DFT results

Calculations on Ruddlesden-Popper Ca5Zr4O13 (stress-free, space group Cmc21, the ideal Ruddlesden-Popper cell's axes a ≤ b) with PBEsol (remark: the same calculation in PBEsol on the r2SCAN+rVV10 structure missed its lab check) yield an optical permittivity along a of 4.54, an optical permittivity along b of 4.54 and an optical permittivity along c of 4.44.
Calculations on the Be_Au defect in AuAl2 (space group No. 225) with r²SCAN yield a Bader charge of Be of -0.69 e, a magnetic moment of Be of 0 μB, a relaxation volume of -8.9 Å³ and a shortest Be-Al distance of 2.51 Å.
With PBEsol on HSE06 geometries, we obtain for a C_O-Y_Al pair in α-Al2O3 (space group No. 167) (charge -1, spin 1/2, about C1 symmetry, nucleus: Al with 5 O at 1.88 to 2.07 Å and 1 C at 1.89 Å, 1.89 Å from the atom with the most spin) (remark: the isotropic part lacks core polarization) an isotropic ²⁷Al hyperfine coupling a of -39.5 MHz and an axial ²⁷Al hyperfine coupling b (A∥ = a + 2b) of 1.19 MHz.
With HSE06 on r2SCAN geometries, we obtain for a Ga atom (bonded to 5 O; 2.82 Å from the defect) at interstitial H (charge -1; as a hydroxyl; nearest metals Zn at 2.5 Å, Ga at 2.5 Å, Ga at 2.5 Å, Ga at 2.6 Å and Ga at 2.8 Å) in amorphous Ga-Zn oxide (Ga:Zn = 5:1) (remark: such values missed their lab check; a learned potential made the glass; metals trap two of the electrons; includes a lasting rearrangement of the glass) a quadrupole coupling C_Q of ⁷¹Ga of -16.8 MHz.